Computed values

According to r2SCAN meta-GGA, In2Ni2Ti (space group P-3m1, trigonal) has a transport spin polarisation P_t (negative for minority spin) of 0.00 %, a lowest plasma frequency ω_p along any direction of 1.78 eV, a ħω_p (largest principal component) of 3.15 eV, a ρλ figure of merit of 35.0 10⁻¹⁶ Ω m², a product of bulk resistivity and mean free path along the most favourable axis of 21.1 10⁻¹⁶ Ω m² and a resistivity–mean free path product along the least favorable axis of 52.5 10⁻¹⁶ Ω m².
According to DD-RSH-CAM with spin-orbit coupling, ZrRuTe (space group F-43m) has a computed DD-RSH-CAM direct–fundamental gap difference E_g,dir − E_g of 0.00 eV.